{"formula": "cubic LiAlSi", "sg": "F4̄3m", "case": "at 7.5 gigapascals", "xc": "LDA", "calculated E_g [eV]": 0.0}